[HSE06] NiCr2S4 (nickel chromium sulfide) in C2/m: calculated Eg (direct) = 1.64 eV